Simulation summary

gas-phase dissociation MoCl3(OEt) → MoCl2(OEt) + Cl
functional: r2SCAN-D4//ωB97X-D3(BJ)
remark: not checked against measurements
bond dissociation energy at 0 K: 3.61 eV

the gas-phase dissociation PtBr(CO)2 → PtBr(CO) + CO
functional: r2SCAN-D4//ωB97X-D3(BJ)
remark: not checked against measurements
bond dissociation energy at 0 K: 1.48 eV

the gas-phase dissociation IrCp(CO)(OH2) → Ir(CO)(OH2) + Cp
functional: PBE0-D3(BJ)//ωB97X-D3(BJ)
remark: not checked against measurements
bond dissociation energy at 0 K: 2.85 eV

gas-phase dissociation Si(NHSiMe3) → Si + NHSiMe3
functional: PBE0-D3(BJ)//ωB97X-D3(BJ)
remark: not checked against measurements
bond dissociation energy at 0 K: 4.55 eV

the gas-phase dissociation SnO(OH) → Sn(OH) + O
functional: ωB97M-V//ωB97X-D3(BJ)
remark: not checked against measurements
bond dissociation energy at 0 K: 3.54 eV

gas-phase dissociation ZnMe2(NCMe) → ZnMe(NCMe) + CH3, NCMe: acetonitrile
functional: r2SCAN-D4//ωB97X-D3(BJ)
remark: not checked against measurements
bond dissociation energy at 0 K: 2.76 eV

unimolecular decomposition of MgH(OH)(g) to Mg(OH)(g) and H(g)
functional: r2SCAN-D4//ωB97X-D3(BJ)
remark: not checked against measurements
bond dissociation energy at 0 K: 2.83 eV

vapor-phase RuH(CO) splitting into neutral RuH and CO fragments
functional: r2SCAN-D4//ωB97X-D3(BJ)
remark: not checked against measurements
bond dissociation energy at 0 K: 2.55 eV

gas-phase dissociation Et2O → CH3CHOCH2CH3 + H, parent molecule: diethyl ether
functional: r2SCAN-D4//ωB97X-D3(BJ)
remark: not checked against measurements
bond dissociation energy at 0 K: 3.77 eV

the gas-phase dissociation Te(SiH3)Cl → Te(SiH3) + Cl
functional: B2GP-PLYP-D3(BJ)//ωB97X-D3(BJ)
remark: not checked against measurements
bond dissociation energy at 0 K: 2.45 eV

gas-phase dissociation BMe(OH)2 → BMe(OH) + OH
functional: PBE0-D3(BJ)//ωB97X-D3(BJ)
remark: not checked against measurements
bond dissociation energy at 0 K: 6.13 eV

the gas-phase dissociation SiCl2I → SiCl2 + I
functional: PBE0-D3(BJ)//ωB97X-D3(BJ)
remark: not checked against measurements
bond dissociation energy at 0 K: 1.62 eV

gas-phase dissociation Ni(CO)2(NMe3) → Ni(CO)2 + NMe3
functional: PBE0-D3(BJ)//ωB97X-D3(BJ)
remark: not checked against measurements
bond dissociation energy at 0 K: 1.01 eV

the gas-phase dissociation Al(OEt) → Al + OEt
functional: ωB97M-V//ωB97X-D3(BJ)
remark: not checked against measurements; a structure keeps a stray imaginary mode
bond dissociation energy at 0 K: 5.04 eV

unimolecular decomposition of PF2Br(g) to PFBr(g) and F(g)
functional: PBE0-D3(BJ)//ωB97X-D3(BJ)
remark: not checked against measurements
bond dissociation energy at 0 K: 5.06 eV

unimolecular decomposition of SnH2Cl(g) to SnHCl(g) and H(g)
functional: ωB97M-V//ωB97X-D3(BJ)
remark: not checked against measurements
bond dissociation energy at 0 K: 1.59 eV